Calculated properties

TaVIr₆Al₄ (space group No. 139), uniaxial [001] strain of -1.2% by DFT-PBEsol => average transverse strain 0.402 %